Calculated properties

- amorphous InGaZnO4, O atom (bonded to 1 In, 2 Ga and 1 Zn; 3.76 Å from the defect) at an O vacancy (charge 0; the missing O was bonded to 1 In, 1 Ga and 1 Zn; nearest metals In at 1.8 Å, Zn at 1.9 Å, Ga at 2.3 Å, In at 2.9 Å and In at 3.5 Å): HSE06 on r2SCAN geometries (remark: such values missed their lab check; a learned potential made the glass) quadrupole coupling C_Q of ¹⁷O -3.40 MHz